Calculations on Re2Mo2S3Se2Te3 (space group Cm) with r2SCAN+D3(BJ)-ATM (remark: doubtful: it includes the strain energy of another functional's geometry) yield a mixing energy relative to Mo4S3Se2Te3 and Re4S3Se2Te3 in the Cm structure of 31.77 meV atom⁻¹.